DFT results

a calculation of effective masses (r²SCAN on HSE06's structure, without spin-orbit coupling) run on germanium dioxide (space group I-4m2, tetragonal) finished: lowest hole effective mass in any crystal direction = 16.54 mₑ, effective hole mass mh* along the direction of largest mass = 22.68 mₑ, hole density-of-states effective mass = 13.80 mₑ, energy separation to the next band at the valence band maximum = 0.08 eV, minimum energy spacing between the highest and second-highest valence bands near the band edge = 0.00 eV
r²SCAN+rVV10 run on HgCdSe2 (space group C2/c, monoclinic) finished: lowest hole effective mass in any crystal direction = 0.49 mₑ, effective hole mass mh* along the direction of largest mass = 2.55 mₑ, hole density-of-states effective mass = 1.96 mₑ, energy separation to the next band at the valence band maximum = 0.17 eV, minimum energy spacing between the highest and second-highest valence bands near the band edge = 0.00 eV, splitting between the spin-up and spin-down valence band maxima = 0.00 eV